Calculated properties

Formula  Symmetry  System  Functional  Remark  Result
Ti2C (dititanium carbide)  Fd-3m  -  optB88-vdW  doubtful: it includes the strain energy of another functional's geometry  formation energy -0.8 eV per atom
GaAl5SbAs5  P3m1  -1.5% biaxial strain in the (0001) plane  HSE  -  theoretical band gap 1.0 eV
W2Nb  Cmcm  +1.2% (100) biaxial strain  HISS+SOC  -  volume 17 Å³ per atom
Y2AuZn  Pm  -  MACE-MPA-0 (machine-learned potential)  doubtful  formation energy -0.6 eV per atom